Simulation summary

Formula & Symmetry & Case & Method & Remark & Result \\
\hline
YIn7 & Fm-3m & Cd substituting for In (next to 10 In and 2 Y), 1 in 28 & DFT-LDA & - & average DOS within approximately ±0.4 eV of the Fermi level 0.482 states/eV per atom \\
AgCu$_2$SbSe$_4$ & I-42m & Sn$_\text{Sb}$, 1 in 4 & DFT (PBEsol) & - & average DOS within approximately ±0.4 eV of the Fermi level 0.353 states/eV per atom \\
Co2IrPdSi2 & P-4m2 & - & DFT (PBEsol) & - & average DOS within approximately ±0.4 eV of the Fermi level 0.959 states/eV per atom \\
TaS$_2$ & Cm & - & r2SCAN+D3(BJ) & - & average DOS within approximately ±0.4 eV of the Fermi level 0.502 states/eV per atom \\
AgCuGa & P-6m2 & - & DFT (PBEsol) & - & average DOS within approximately ±0.4 eV of the Fermi level 0.286 states/eV per atom \\
Y$_3$Sb$_2$S & P-3m1 & Ge$_\text{Sb}$, 1 in 8 & r2SCAN meta-GGA & - & average DOS within approximately ±0.4 eV of the Fermi level 0.248 states/eV per atom \\
NbMo$_2$Si$_6$ & C222 & - & r2SCAN meta-GGA & - & average DOS within approximately ±0.4 eV of the Fermi level 0.257 states/eV per atom \\
Ni$_2$In$_3$ & P-3m1 & Mg$_\text{Ni}$, 1 in 12 & r2SCAN meta-GGA & - & average DOS within approximately ±0.4 eV of the Fermi level 0.312 states/eV per atom \\
HfTa2WSi2 & Fmm2 & Ge substituting for Si, 1 in 12 & HSE12s & - & average DOS within approximately ±0.4 eV of the Fermi level 0.462 states/eV per atom \\
Ta$_4$V$_2$C$_3$ & P3m1 & Mn$_\text{Ta}$ (site 3 of 4), 1 in 16 & HSE06 hybrid DFT & - & average DOS within approximately ±0.4 eV of the Fermi level 0.279 states/eV per atom; DOS spin polarization near E$_F$ 12.30 %; highest spin moment of any atom 3.543 Bohr magnetons \\
Pd2Au5Zn & Pbam & Li substituting for Au (site 2 of 3), 10% Li & HSE06 hybrid DFT & - & average DOS within approximately ±0.4 eV of the Fermi level 0.204 states/eV per atom \\
BaLaSi2 & P21/m & - & r2SCAN meta-GGA & - & average DOS within approximately ±0.4 eV of the Fermi level 0.653 states/eV per atom \\
MgYPd$_5$As$_2$ & P4/mmm & - & DFT (PBEsol) & - & average DOS within approximately ±0.4 eV of the Fermi level 0.324 states/eV per atom; G$_H$ 31.76 GPa; Hill-averaged Young's modulus 88.29 GPa; elastic constant C$_{11}$ 197.8 GPa; elastic constant C$_{12}$ 64.75 GPa; elastic constant C$_{13}$ 131.1 GPa \\
PdCoO$_2$ delafossite & - & - & r2SCAN meta-GGA & - & average DOS within approximately ±0.4 eV of the Fermi level 0.179 states/eV per atom \\
FeIr$_3$ & P4/mmm & Mg$_\text{Ir}$ (site 1 of 2), 1 in 24 & DFT (PBEsol) & - & average DOS within approximately ±0.4 eV of the Fermi level 1.054 states/eV per atom; total spin magnetic moment of the cell 0.000 Bohr magnetons; highest spin moment of any atom 2.328 Bohr magnetons \\
Sr5Cu3 & Fmmm & Ag substituting for Cu (site 3 of 3), 1 in 12 & r2SCAN+D4 & - & average DOS within approximately ±0.4 eV of the Fermi level 0.667 states/eV per atom \\
Ti2Ru3IrAl2 & P4/mmm & neutral Ti vacancy, 32-atom cell & HSE06 hybrid DFT & - & average DOS within approximately ±0.4 eV of the Fermi level 0.350 states/eV per atom \\
MoMnCo$_2$ & P4/mmm & neutral V$_\text{Mo}$, 32-atom cell & r2SCAN meta-GGA & doubtful & average DOS within approximately ±0.4 eV of the Fermi level 0.837 states/eV per atom; DOS spin polarization near E$_F$ -14.03 %; total spin magnetic moment of the cell 19.76 Bohr magnetons; highest spin moment of any atom 3.369 Bohr magnetons \\
Hf6RuGa2 & P-62m & neutral Hf-on-Ga antisite, 27-atom cell & DFT (PBEsol) & - & average DOS within approximately ±0.4 eV of the Fermi level 0.929 states/eV per atom \\
LaPt$_4$Zn$_2$Al & R-3m & - & HSEsol & - & average DOS within approximately ±0.4 eV of the Fermi level 0.374 states/eV per atom \\
SrCa3Ag8Al8 & I4mm & - & HISS & - & average DOS within approximately ±0.4 eV of the Fermi level 0.409 states/eV per atom; alloy formation enthalpy from the P4/nmm parent compounds SrAg$_2$Al$_2$ and CaAg$_2$Al$_2$ 0.244 meV per atom \\
BaPd$_3$Ga$_4$ & P4/mmm & neutral Ba$_\text{i}$, 32-atom cell & optB88-vdW & - & average DOS within approximately ±0.4 eV of the Fermi level 0.448 states/eV per atom \\
Mg$_2$Y$_3$Al & P-3m1 & Cd$_\text{Mg}$, 1 in 12 & HSE06 hybrid DFT & - & average DOS within approximately ±0.4 eV of the Fermi level 0.650 states/eV per atom \\
Cu$_4$ZnAl$_3$ & Pmma & neutral V$_\text{Zn}$, 32-atom cell & HSE06 hybrid DFT & - & average DOS within approximately ±0.4 eV of the Fermi level 0.172 states/eV per atom \\